Computed values

With DFT (r2SCAN), we obtain for CaCu5-type Ni<sub>5</sub>Y(30-31) a work function of 3.96 eV. With DFT (r2SCAN), we obtain for the (101) surface of Sc2RhAl [P4/mmm] a work function of 3.46 eV. Calculations on Zr<sub>2</sub>Si(103) [I4/mcm, No. 140] with DFT (r2SCAN) yield a work function of 3.59 eV. With DFT (PBEsol), we obtain for Nb<sub>5</sub>Ge<sub>4</sub>(121) [Pnma, No. 62] a work function of 4.41 eV. With r2SCAN+rVV10, we obtain for FeNb<sub>8</sub>(001) [Fmmm, No. 69] a work function of 4.70 eV. With DFT (r2SCAN), we obtain for Ni<sub>2</sub>CaSi(0001) [P6<sub>3</sub>/mmc, No. 194] (without spin polarization) a work function of 2.27 eV. Calculations on Ni<sub>3</sub>Fe<sub>4</sub>(013) [P-1, No. 2] with DFT (r2SCAN) yield a work function of 4.90 eV. With DFT (r2SCAN), we obtain for SnNi<sub>2</sub>Ca(001) [Pmma, No. 51] (without spin polarization) a work function of 3.60 eV. Calculations on the (110) surface of BaHg [Pm-3m] with DFT (r2SCAN) yield a work function of 2.49 eV. Calculations on CoHf<sub>2</sub>(310) [I4/mcm, No. 140] with DFT (r2SCAN) yield a work function of 3.80 eV. With DFT (r2SCAN), we obtain for Fe<sub>7</sub>Sc<sub>3</sub>B<sub>2</sub>(11-26) [R-3m, No. 166] a work function of 3.80 eV. With DFT (r2SCAN), we obtain for the (10-11) surface of MgPt3Ga3 [R-3] a work function of 4.56 eV.